DFT results

According to optB88-vdW, ordered Sr0.5Ca0.5O in I41/amd has a minimum optical phonon frequency ω_min at the Γ point (imaginary modes negative) of 143.3 1/cm. According to DFT-PBEsol, K2Li4BiSb in Pmm2 (-2.25% uniaxial strain along [001]) has a minimum optical phonon frequency ω_min at the Γ point (imaginary modes negative) of 62.14 1/cm. According to DFT-PBEsol, KSrP in F-43m has a minimum optical phonon frequency ω_min at the Γ point (imaginary modes negative) of 132.5 1/cm, an ε_∞ (isotropic average) of 5.616, a zero-frequency electronic refractive index (directional average) of 2.370 and a n_e − n_o of 0.000. At the DFT-HSE06 level, Cs2BaZn2Se3S in Cm shows a minimum optical phonon frequency ω_min at the Γ point (imaginary modes negative) of 38.84 1/cm. At the DFT-r2SCAN level, K2CaMgF6 in Fm-3m (on the lattice of Rb2CaMgF6) shows a minimum optical phonon frequency ω_min at the Γ point (imaginary modes negative) of -41.65 1/cm, an ε_∞ (isotropic average) of 1.992, a zero-frequency electronic refractive index (directional average) of 1.411 and a n_e − n_o of 0.000. At the MACE-MPA-0 (machine-learned potential) level, ordered HgSe0.5Te0.5 in P3m1 shows a minimum optical phonon frequency ω_min at the Γ point (imaginary modes negative) of 20.73 1/cm. According to DFT-r2SCAN, Ge7C in Amm2 (+0.8% biaxial strain in the (001) plane) has a minimum optical phonon frequency ω_min at the Γ point (imaginary modes negative) of 62.61 1/cm. At the HSEsol level, ordered Rb0.5Li0.5CuBr2 in I222 shows a minimum optical phonon frequency ω_min at the Γ point (imaginary modes negative) of 26.25 1/cm. According to DFT-r2SCAN, AgAlSiSe4 in I-4 (-2% uniaxial strain along [001]) has a minimum optical phonon frequency ω_min at the Γ point (imaginary modes negative) of 49.70 1/cm, an ε_∞ (isotropic average) of 6.225, a zero-frequency electronic refractive index (directional average) of 2.495 and a n_e − n_o of -0.066. According to DFT-r2SCAN, Cs2H2FBr3 in Fmm2 has a minimum optical phonon frequency ω_min at the Γ point (imaginary modes negative) of -28.95 1/cm. At the DFT-r2SCAN level, IrPt2Pd in P4/mmm shows a minimum optical phonon frequency ω_min at the Γ point (imaginary modes negative) of 84.29 1/cm. At the EAM (force field) level, Pd2Ni in I4/mmm (+1% uniaxial strain along [001]) shows a minimum optical phonon frequency ω_min at the Γ point (imaginary modes negative) of 114.2 1/cm. According to SevenNet-l3i5 (machine-learned potential), Sr2AgAuCu2Si4 in C222 has a minimum optical phonon frequency ω_min at the Γ point (imaginary modes negative) of 36.80 1/cm. At the DFT-r2SCAN level, Nb2CN in P3m1 shows a minimum optical phonon frequency ω_min at the Γ point (imaginary modes negative) of 120.0 1/cm. At the PET-MAD-S 1.6 (machine-learned potential) level, ordered PbS0.375Se0.5Te0.125 in R3m shows a minimum optical phonon frequency ω_min at the Γ point (imaginary modes negative) of 20.12 1/cm. At the DFT-HSE06 level, Cu3In in I4/mmm (on the lattice of Cu3Al) shows a minimum optical phonon frequency ω_min at the Γ point (imaginary modes negative) of 133.8 1/cm. According to PET-MAD-S 1.6 (machine-learned potential), Sr2AgO2Br in R-3m has a minimum optical phonon frequency ω_min at the Γ point (imaginary modes negative) of 54.07 1/cm, a direction-averaged lattice contribution to the thermal conductivity at room temperature of 4.487 W/(m K), a lattice thermal conductivity κ_⊥ (normal to c) at room temperature of 4.733 W/(m K), a lattice contribution to the c-axis thermal conductivity at room temperature of 3.994 W/(m K) and an average κ_L at room temperature (isotopically pure) of 4.532 W/(m K). At the r2SCAN+D3(BJ) level, Ca2CdIBr5 in Cm shows a minimum optical phonon frequency ω_min at the Γ point (imaginary modes negative) of 32.06 1/cm. At the DFT-HSE06 level, PdSi2 in Fm-3m (on the lattice of NiSi2) shows a minimum optical phonon frequency ω_min at the Γ point (imaginary modes negative) of 368.0 1/cm. At the DFT-PBEsol level, MgTi2Sn in P4/mmm shows a minimum optical phonon frequency ω_min at the Γ point (imaginary modes negative) of 169.3 1/cm, a phonon-limited in-plane resistivity ρ_ab at room temperature of 21.30 uOhm cm, a c-axis resistivity due to electron-phonon scattering at room temperature of 45.20 uOhm cm, an electron-phonon coupling constant λ of 0.371 and an average distance an electron travels between collisions at room temperature of 4.558 nm. At the DFT-PBEsol level, InCuOS in R-3m shows a minimum optical phonon frequency ω_min at the Γ point (imaginary modes negative) of 49.83 1/cm. At the DFT-PBEsol level, Ti2Pt2PbSi in P-4m2 shows a minimum optical phonon frequency ω_min at the Γ point (imaginary modes negative) of 89.46 1/cm. According to DFT-PBEsol, ordered Ba0.8Sr0.2Te in R-3m (+3.6% uniaxial strain along [0001], other dimensions held) has a minimum optical phonon frequency ω_min at the Γ point (imaginary modes negative) of 32.86 1/cm. According to DFT-HSE06, CaCdGe in P4/nmm has a minimum optical phonon frequency ω_min at the Γ point (imaginary modes negative) of 79.72 1/cm.